Formula, Symmetry, Case, Theory, Remark, Result
InSb, "P4/nmm, tetragonal", "free-standing 2D crystal, 2 layers", GGA-PBE, "doubtful: the k-mesh, or the interpolation on it, may be too coarse", density of states within about 0.2 eV of the Fermi energy 0.127 states/eV per atom
Cs4PbCl6, R-3c, -, PET-MAD-S 1.6+D3(BJ) (machine-learned potential), -, ΔHf -2.12 eV atom⁻¹
YCl3, C2/m, "sheet, 1 layer", PBE+D3(BJ), -, energy of cleavage 0.16 J m⁻²
InGaSSe, P63mc, -, r2SCAN+D3(BJ), -, directionally averaged hole effective mass (harmonic mean) 0.334 m0
CuPt-ordered In0.5Ga0.5As, "R3m, rhombohedral", "point defect Si(Ga), 1 in 7", GGA-PBEsol, -, ΔE_sub 1.22 eV
Ga5As4Sb, Imm2, -, GGA-PBE, doubtful: the gap is so narrow that the bands may be crossed or inverted, calculated direct band gap 0.030 eV
Ge2Si, "Imma, orthorhombic", "(100) face, 7.9 Å film, hydrogen-capped", LDA, doubtful: it includes the strain energy of another functional's geometry, E_surf with the bulk solid and H2 molecules as reference states 0.108 J m⁻²
ordered Sn0.125Ge0.75Si0.125, "P3m1, trigonal", -, GFN1-xTB (tight binding), -, calculated HOMO-LUMO gap 0.000 eV
Al3Ni, "R-3m, rhombohedral", "(11-20) face, 5.6 Å film", GGA-PBEsol, -, surface energy σ 1.41 J m⁻²
3C-SiC, -, "point defect N(C), 1 in 16", GGA-PBEsol, -, unit cell dimension a 4.348 angstrom; average distance from the dopant site to its 4 nearest neighbors 1.916 angstrom; ΔV/V (per-atom volumes) -0.789 %
AgLiH3, "R3c, rhombohedral", -, MACE-MPA-0 (machine-learned potential), -, volume per atom 9.6 Å3/atom
Al2YLaO6, "R32, rhombohedral", "neutral point defect Va(Y), 40-atom cell, from the pure elements", SevenNet-l3i5+D3(BJ) (machine-learned potential), -, formation energy E_f 11.88 eV